Calculated properties

At the r2SCAN+rVV10 with HSE06 band edges level, Cu(001) in contact with LiCl(110) (rock salt structure) shows a ΦBn of 3.59 eV. According to r2SCAN+rVV10, Sn(100) in contact with SrO(110) (rock salt structure) has a vertical distance across the interface of 2.51 Å. At the r2SCAN+rVV10 level, orthorhombic TiGe2(010) on top of rhombohedral ZnGeO3(0001) (remark: this method failed a lab check: work of separation) shows a W_sep of 0.90 J/m². According to r2SCAN+rVV10, fcc Ag(110) on top of monoclinic Sc2Si2O7(010) (remark: this method failed a lab check: work of separation) has a W_sep of 0.83 J/m². According to r2SCAN+rVV10, orthorhombic AlGaN2(010) on top of tetragonal WSi2(001) (remark: this method missed its lab check) has a film's static dielectric constant along the surface normal of 8.76. At the r2SCAN+rVV10 level, cubic CuBr(110) deposited on tetragonal MgSiAs2(110) (remark: this method missed its lab check) shows a band offset VBM(CuBr) − VBM(MgSiAs2) of 1.02 eV and a band offset CBM(CuBr) − CBM(MgSiAs2) of 0.44 eV. According to r2SCAN+rVV10, tetragonal HfO2(101) on top of fcc Pd(111) (remark: an idealized interface; this method failed its lab check) has an ion-clamped inverse interfacial capacitance Ci⁻¹ of 0.1 m²/F and an extra SiO₂-equivalent thickness with electronic screening only of 0.0 Å. According to r2SCAN, a film of NbNi3 on 6H-SiC(000-1) has an interfacial energy per unit area (γ_int) of 1.60 J/m². According to r2SCAN, a film of YB12 on CdZnTe2(001) has an interfacial energy per unit area (γ_int) of 1.59 J/m². According to r2SCAN+rVV10, fluorite CaF2(111) on top of SiO2(110) [I-42d] has a shortest interatomic distance across the interface of 1.60 Å. According to r2SCAN, a film of BeAu on Si(100) has an interfacial energy per unit area (γ_int) of 0.81 J/m². According to HSE06 + spin-orbit coupling, the Ge0.84375Si0.15625/Si heterojunction grown on Si0.75Ge0.25(001) has a band offset CBM(Si) − CBM(Si0.15625Ge0.84375) of -0.470 eV, a band offset VBM(Si0.15625Ge0.84375) − VBM(Si) of 0.758 eV, a calculated bandgap of Ge0.84375Si0.15625 of 0.673 eV and a calculated bandgap of Si of 0.961 eV. At the r2SCAN+rVV10 with HSE06 band edges level, Ag(001) in contact with SrHfO3(001) (orthorhombic perovskite structure) shows a ΦBn of 2.39 eV. At the r2SCAN+rVV10 level, Ca(111) in contact with TiSi2(111) (C49 structure) (remark: this method failed its lab check) shows a W_sep of 2.24 J/m², a work of adhesion (limited to the metal's work of cohesion) of 1.12 J/m² and an equilibrium wetting angle θeq of 0 degrees. At the r2SCAN+rVV10 with HSE06 band edges level, P63/mmc BaAgSb(0001) on P63/mmc InSe(0001) shows a band offset VBM(BaAgSb) − VBM(InSe) of 1.17 eV and a band offset CBM(BaAgSb) − CBM(InSe) of 0.41 eV. According to r2SCAN+rVV10 with HSE06 band edges, Fm-3m Pt(100) on Pbca PdSe2(001) (remark: this method failed a lab check: a barrier's change between two metals on one substrate) has a ΦBp of 0.34 eV.